Computed values

According to HSE06, Au1 H4 N1 Se4 W1 (I-4) has a computed least direct gap of 2.09 eV, a computed band gap with spin-orbit coupling of 1.64 eV and a computed least direct gap with spin-orbit coupling of 2.04 eV.
According to HSE06, C12H8N4NiO2 (P21/c) has a computed least direct gap of 3.04 eV.